Simulation summary

Compound & Space group & Case & Method & Remark & Result \\
\hline
alpha-Ga2O3 & R-3c & Mg on Ga's site, charge +1, no free-carrier scattering, 1e20 defects/cm³ & PBEsol (partly with r²SCAN force constants) + T-matrix and Boltzmann transport & the same calculation in r2SCAN missed its lab check on dopants that give free carriers; the defect's scattering is probably a little low & average rate of phonon scattering by defects at 1.5 THz 2.6 ns⁻¹; average rate of phonon scattering by defects at 2 THz 8.2 ns⁻¹; average rate of phonon scattering by defects at 3 THz 52 ns⁻¹; average rate of phonon scattering by defects at 4 THz 84 ns⁻¹; average rate of phonon scattering by defects at 6 THz 96 ns⁻¹; average rate of phonon scattering by defects at 8 THz 140 ns⁻¹ \\
diamond cubic Si & Fd-3m & interstitial Ru, neutral, 2 unpaired electrons, 1e20 defects/cm³ & r²SCAN + T-matrix and Boltzmann transport & this method missed its lab check; leaves out scattering by the defect's spin or reorientation & average rate of phonon scattering by defects at 1 THz 0.43 ns⁻¹; average rate of phonon scattering by defects at 1.5 THz 3.0 ns⁻¹; average rate of phonon scattering by defects at 2 THz 16 ns⁻¹; average rate of phonon scattering by defects at 3 THz 280 ns⁻¹; average rate of phonon scattering by defects at 4 THz 120 ns⁻¹; average rate of phonon scattering by defects at 6 THz 87 ns⁻¹ \\
ZnInGaO4 & R3m & Gd on Zn's site, ordered model, charge +1, no free-carrier scattering, 1e20 defects/cm³ & PBEsol (partly with r²SCAN force constants) + T-matrix and Boltzmann transport & the same calculation in r2SCAN missed its lab check on dopants that give free carriers; the defect's scattering is probably a little low; the real, disordered material conducts heat much less well & average rate of phonon scattering by defects at 0.5 THz 0.11 ns⁻¹; average rate of phonon scattering by defects at 1 THz 2.8 ns⁻¹; average rate of phonon scattering by defects at 1.5 THz 43 ns⁻¹; average rate of phonon scattering by defects at 2 THz 150 ns⁻¹; average rate of phonon scattering by defects at 3 THz 71 ns⁻¹; average rate of phonon scattering by defects at 4 THz 46 ns⁻¹ \\
4H-SiC & P63mc & Ga on C's site, 4H polytype, hexagonal (h) C site, neutral, 1 unpaired electron, 1e20 defects/cm³ & PBEsol (partly with r²SCAN force constants) + T-matrix and Boltzmann transport & the same calculation in r2SCAN missed its lab check; leaves out scattering by the defect's spin or reorientation; rough, as its electronic state depends on the k-points; sensitive to a small gap between the defect's levels & average rate of phonon scattering by defects at 2 THz 2.5 ns⁻¹; average rate of phonon scattering by defects at 3 THz 27 ns⁻¹; average rate of phonon scattering by defects at 4 THz 420 ns⁻¹; average rate of phonon scattering by defects at 6 THz 200 ns⁻¹; average rate of phonon scattering by defects at 8 THz 180 ns⁻¹; average rate of phonon scattering by defects at 12 THz 140 ns⁻¹ \\
α-Al2O3 & R-3c & interstitial N, charge +3, no free-carrier scattering, 1e20 defects/cm³ & HSE06 (partly with r²SCAN force constants) + T-matrix and Boltzmann transport & the same calculation in r2SCAN missed its lab check on dopants that give free carriers; the defect's scattering is probably a little low & average rate of phonon scattering by defects at 2 THz 2.0 ns⁻¹; average rate of phonon scattering by defects at 3 THz 12 ns⁻¹; average rate of phonon scattering by defects at 4 THz 46 ns⁻¹; average rate of phonon scattering by defects at 6 THz 330 ns⁻¹; average rate of phonon scattering by defects at 8 THz 270 ns⁻¹; average rate of phonon scattering by defects at 12 THz 250 ns⁻¹ \\
wurtzite zinc oxide & - & cobalt dopant on a zinc site, charge +1, 4 unpaired electrons, no free-carrier scattering, 1e20 defects/cm³ & r²SCAN + T-matrix and Boltzmann transport & this method missed its lab check on dopants that give free carriers; the defect's scattering is probably a little low; leaves out scattering by the defect's spin or reorientation; the change in the bonds probably reaches beyond the atoms calculated & average rate of phonon scattering by defects at 1.5 THz 0.42 ns⁻¹; average rate of phonon scattering by defects at 2 THz 1.3 ns⁻¹; average rate of phonon scattering by defects at 3 THz 18 ns⁻¹; average rate of phonon scattering by defects at 4 THz 21 ns⁻¹ \\
beta-Si3N4 & P63/m & Ir on Si's site, charge +1, no free-carrier scattering, 1e20 defects/cm³ & r²SCAN + T-matrix and Boltzmann transport & this method missed its lab check on dopants that give free carriers; the defect's scattering is probably a little low; this method makes the pure crystal's conductivity far too high & average rate of phonon scattering by defects at 2 THz 27 ns⁻¹; average rate of phonon scattering by defects at 3 THz 380 ns⁻¹; average rate of phonon scattering by defects at 4 THz 390 ns⁻¹; average rate of phonon scattering by defects at 6 THz 140 ns⁻¹; average rate of phonon scattering by defects at 8 THz 160 ns⁻¹; average rate of phonon scattering by defects at 12 THz 150 ns⁻¹ \\
BN & F-43m & Zr on B's site, neutral, 1 unpaired electron, 1e20 defects/cm³ & r²SCAN + T-matrix and Boltzmann transport & this method missed its lab check; leaves out scattering by the defect's spin or reorientation; the force constants are rough & average rate of phonon scattering by defects at 3 THz 62 ns⁻¹; average rate of phonon scattering by defects at 4 THz 560 ns⁻¹; average rate of phonon scattering by defects at 6 THz 65 ns⁻¹; average rate of phonon scattering by defects at 8 THz 62 ns⁻¹; average rate of phonon scattering by defects at 12 THz 150 ns⁻¹; average rate of phonon scattering by defects at 16 THz 150 ns⁻¹ \\
gallium antimonide-I & - & V_Ga, charge -3, no free-carrier scattering, 1e20 defects/cm³ & PBEsol (partly with r²SCAN force constants) + T-matrix and Boltzmann transport & the same calculation in r2SCAN missed its lab check on dopants that give free carriers; the defect's scattering is probably a little low; from a small supercell, whose images affect the defect strongly; the host's gap nearly or wholly closes in this functional; a lower structure may have been missed; this charge state may not be the stable one & average rate of phonon scattering by defects at 0.5 THz 0.57 ns⁻¹; average rate of phonon scattering by defects at 1 THz 16 ns⁻¹; average rate of phonon scattering by defects at 1.5 THz 62 ns⁻¹; average rate of phonon scattering by defects at 2 THz 67 ns⁻¹; average rate of phonon scattering by defects at 3 THz 140 ns⁻¹ \\
rutile SnO2 & P42/mnm & interstitial Mg, charge +2, no free-carrier scattering, 1e20 defects/cm³ & PBEsol (partly with r²SCAN force constants) + T-matrix and Boltzmann transport & the same calculation in r2SCAN missed its lab check on dopants that give free carriers; the defect's scattering is probably a little low & average rate of phonon scattering by defects at 1.5 THz 2.9 ns⁻¹; average rate of phonon scattering by defects at 2 THz 13 ns⁻¹; average rate of phonon scattering by defects at 3 THz 90 ns⁻¹; average rate of phonon scattering by defects at 4 THz 100 ns⁻¹; average rate of phonon scattering by defects at 6 THz 110 ns⁻¹; average rate of phonon scattering by defects at 8 THz 150 ns⁻¹ \\
hexagonal gallium nitride & - & rhenium dopant on a gallium site, charge +2, 2 unpaired electrons, no free-carrier scattering, 1e20 defects/cm³ & r²SCAN + T-matrix and Boltzmann transport & this method missed its lab check on dopants that give free carriers; the defect's scattering is probably a little low; leaves out scattering by the defect's spin or reorientation & average rate of phonon scattering by defects at 1 THz 0.19 ns⁻¹; average rate of phonon scattering by defects at 1.5 THz 1.3 ns⁻¹; average rate of phonon scattering by defects at 2 THz 6.6 ns⁻¹; average rate of phonon scattering by defects at 3 THz 150 ns⁻¹; average rate of phonon scattering by defects at 4 THz 73 ns⁻¹; average rate of phonon scattering by defects at 6 THz 58 ns⁻¹ \\
cubic boron arsenide & F-43m & hafnium dopant on a boron site, charge -1, Hf relaxed off the site, like an interstitial beside a vacancy, no free-carrier scattering, 1e20 defects/cm³ & HSE06 (partly with r²SCAN force constants) + T-matrix and Boltzmann transport & the same calculation in r2SCAN missed its lab check on dopants that give free carriers; rough, as its electronic state depends on the k-points; rough, as a distortion around the defect is nearly unstable & average rate of phonon scattering by defects at 1.5 THz 130 ns⁻¹; average rate of phonon scattering by defects at 2 THz 97 ns⁻¹; average rate of phonon scattering by defects at 3 THz 210 ns⁻¹; average rate of phonon scattering by defects at 4 THz 250 ns⁻¹; average rate of phonon scattering by defects at 6 THz 170 ns⁻¹; average rate of phonon scattering by defects at 8 THz 160 ns⁻¹ \\
cubic gallium arsenide & - & interstitial manganese atom, charge +2, 5 unpaired electrons, no free-carrier scattering, 1e20 defects/cm³ & HSE06 (partly with r²SCAN force constants) + T-matrix and Boltzmann transport & the same calculation in r2SCAN missed its lab check on dopants that give free carriers; the defect's scattering is probably a little low; leaves out scattering by the defect's spin or reorientation & average rate of phonon scattering by defects at 0.5 THz 0.011 ns⁻¹; average rate of phonon scattering by defects at 1 THz 0.26 ns⁻¹; average rate of phonon scattering by defects at 1.5 THz 2.8 ns⁻¹; average rate of phonon scattering by defects at 2 THz 29 ns⁻¹; average rate of phonon scattering by defects at 3 THz 39 ns⁻¹; average rate of phonon scattering by defects at 4 THz 140 ns⁻¹ \\